Computed values

r2SCAN+rVV10 predicts that YLi₂KI₆ (space group R3) has a formation enthalpy of -1.50 eV/atom.